First-principles data

Calculations on a Zn atom (bonded to 4 O; 3.84 Å from the defect) at an O vacancy with one H 2.0 Å away (charge -1; as H on metal; the missing O was bonded to 1 In and 2 Ga; the metals nearest to the vacant site are Ga at 1.5 Å, In at 1.6 Å, Ga at 2.3 Å, Ga at 3.3 Å and Zn at 3.6 Å) in amorphous mixed oxide of indium, gallium and zinc in the atomic proportions 1:4:1 with LAK on r²SCAN geometries (remark: such values missed their lab check; a learned potential made the glass; metals trap two of the electrons, and in HSE06 such forms are almost never as stable as charge +1) yield a zinc-67 quadrupolar coupling C_Q of 29.9 MHz.

With HSE, we obtain for Li on Al's site next to Y on Al's site in wurtzite AlN in P63mc (charge -1, spin 1/2, about Cs symmetry, nucleus: N with 4 Al at 1.89 to 1.91 Å, 2.95 Å from the atom with the most spin, mean of 2 alike) a p-projected spin magnetization within the atom's PAW sphere of 0.022 electrons.

Calculations on a Zn atom (bonded to 4 O; 2.98 Å from the defect) at an O vacancy (charge +2; the missing O was bonded to 2 In and 2 Zn; nearest metals In at 2.1 Å, Zn at 2.4 Å, In at 2.5 Å, Zn at 2.7 Å and Zn at 2.9 Å) in amorphous In-Ga-Zn oxide (In:Ga:Zn = 5:1:3) with r²SCAN (remark: not checked against measurements; a learned potential made the glass; includes a lasting rearrangement of the glass; without the cell's charged background, about 0.2 eV higher per unit of positive charge; with the core hole its sign may differ) yield an initial-state Zn 1s core-level shift (CLS) from the mean Zn binding energy in the defect-free film of -0.08 eV and an initial-state contribution to the Zn 1s binding energy shift, referenced to the same atom with no defect present of 0.04 eV.

With r²SCAN, we obtain for monoclinic P21/c Hf$_{0.5}$Zr$_{0.5}$O$_2$ co-doped with Zn (6.25%) and W (6.25%) on the cation sublattice (fully relaxed, single Hf$_{14}$Zr$_{14}$Zn$_2$W$_2$O$_{64}$ SQS) (remark: not checked against measurements) a computed band gap E$_g$ (counting any defect levels) of 2.87 eV.

Calculations on intact adsorbed CH3F on amorphous HfO$_2$ bearing 6.7 OH groups per square nanometer (surface coverage 0.84 nm⁻²) with r²SCAN on r²SCAN+rVV10 geometries (remark: one small patch, and a learned potential made the glass) yield a ΔVL on adsorption with respect to the adsorbate-free substrate of -0.19 eV.

Calculations on Ag substituted at the Ru position in non-crystalline Ru$_{72}$B$_{28}$ (mean value over the sites sampled) with PBEsol on r²SCAN geometries (remark: not checked against measurements; a learned potential made the glass) yield an energy of substitution with Ag and Ru chemical potentials taken from the bulk elements of 1.39 eV.

With HSE06-D3(BJ)//r²SCAN+rVV10, we obtain for the etch step (*Ge)GeH3 + *Ge-H → *Ge + *Ge + GeH4(g) (GeH4 leaving, with a neighbour's H; once the site has reacted with 2 H2) on H-Ge(100) surface (2×1, 1 H on each dimer atom) (lateral cell size: 1.28 nm²) (remark: r2SCAN+rVV10 missed its lab check on barriers; may include the relief of strain in an etched pit) a backward activation energy E$_a$,b (adsorbed products as reference) of 0.35 eV.

With HSE, we obtain for the ($\mathrm{F_{O}}$–$\mathrm{Y_{Zr}}$) defect complex in HZO in Pc, #7 (polar orthorhombic phase, Hf and Zr in alternate (001) planes, charge +1, spin 1/2, on the O site with 1 Hf and 2 Zr at a mean 2.11 Å, about C1 symmetry, nucleus: O with 2 Hf at 2.05 to 2.29 Å and 1 Zr at 2.17 Å, 2.39 Å from the atom with the most spin) (remark: a lower, rearranged state exists) a p-projected spin magnetization within the atom's PAW sphere of 0.223 electrons.

Calculations on the removal of one surface atom as GeH(g) on (100) surface of Si$_{0.5}$Ge$_{0.5}$, reconstructed p(2×2) with buckled dimers and initially bare, after adsorbing 4.9 H per square nanometre (in-plane supercell area: 1.23 nm2) with r²SCAN+rVV10 (remark: not checked against measurements; an upper bound; one random arrangement of the alloy) yield an E$_{rem}$, lowest value among the sites found, any ligands sourced from the surface of 5.96 eV.

Calculations on an O atom (bonded to 3 Ga; 3.62 Å from the defect) at an O vacancy holding one H (charge -1; as H on metal; the missing O was bonded to 1 In and 2 Ga; nearest metals Ga at 1.7 Å, In at 1.9 Å, Ga at 2.1 Å, Ga at 3.1 Å and Ga at 3.6 Å) in amorphous indium gallium oxide with an atomic In:Ga ratio of 1:5 with r²SCAN (remark: not checked against measurements; a learned potential made the glass; metals trap two of the electrons, and in HSE06 such forms are almost never as stable as charge +1; without the cell's charged background, about 0.2 eV higher per unit of positive charge; with the core hole its sign may differ) yield an initial-state O 1s core-level shift (CLS) from the mean O binding energy in the defect-free film of -0.33 eV and an initial-state contribution to the O 1s binding energy shift, referenced to the same atom with no defect present of -0.21 eV.

With r²SCAN, we obtain for P on Si's site next to Sc on Si's site in 4H-SiC in P63mc (4H polytype, charge 0, on the Si site with 4 C at 1.88 to 1.89 Å) (remark: such values missed their lab check) an initial-state C 1s core-level binding energy shift relative to the pristine crystal for an atom 3.4 Å from the defect center of 0.23 eV, an initial-state Si 2p core-level binding energy shift relative to the pristine crystal for an atom 3.5 Å from the defect center of -0.17 eV, an initial-state C 1s core-level binding energy shift relative to the pristine crystal for an atom 3.5 Å from the defect center of -1.07 eV, an initial-state Si 2p core-level binding energy shift relative to the pristine crystal for an atom 4.0 Å from the defect center of 0.19 eV, an initial-state Si 2p ΔBE referenced to the defect-free host (1 atom, distance to defect center 4.1 Å, algebraic minimum over 2 nonequivalent sites at that distance) of -0.21 eV and an initial-state chemical shift of the silicon 2p binding energy, referenced to the perfect lattice, for the atom with the higher value of 2 distinct kinds lying 4.1 Å from the centre of the defect of 0.18 eV.

With r²SCAN, we obtain for C on O's site with added H near the interface of amorphous SiO2 on amorphous InGaZnO4 (2.2 Å into the amorphous InGaZnO4 from interface 2) (remark: one site in one model; includes a wider rearrangement of the stack; an unsure charge correction; not checked against measurements) an energy required to remove the H atom to a free neutral atom at fixed defect charge +3 of 4.23 eV and an energy required to remove the H atom to a free neutral atom at fixed defect charge +2 of 2.16 eV.

Calculations on SiI$_2$CH$_3$ adspecies on the Si termination of Mo$_5$Si$_3$(110) with r²SCAN+rVV10//rev-vdW-DF2 (remark: the same calculation in rev-vdW-DF2 missed its lab check; some starts fell apart, so it may be short-lived) yield an energy of formation from CH$_4$(g), SiH$_4$(g), HI(g) and H$_2$(g) of -2.58 eV.

With rev-vdW-DF2, we obtain for an ordered monolayer of the phosphonic acid C4H11O3P (R-PO(OH)2 → RPO3H* + ½ H2, R = butyl) on clean (100) facet of TiC (coverage 3.06 molecules nm⁻², 2 per surface cell) (remark: this kind of calculation missed its lab check; such changes were mostly too negative) an overlayer-induced change in work function ΔW of -0.14 eV.

Calculations on amorphous InGaZnO$_4$ containing one interstitial O$_2$ molecule with r²SCAN (remark: a learned potential made the glass; not checked against measurements; it may sooner change its charge at most sites; a lower hop is often missed; one hop doesn't show how mobile it is; the sites that gave a value needn't be typical) yield a site-to-site standard deviation of the lowest activation energy for a single O$_2$ hop (sites beside voids, charge 0) of 0.80 eV.

With rev-vdW-DF2//r²SCAN+rVV10, we obtain for H$_2$ on H-terminated Si(110), all top-layer Si dangling bonds capped by H (adsorbed without dissociation, 0.80/nm²) (remark: not checked against measurements) an energy of adsorption, negative when adsorption is favorable of -0.04 eV.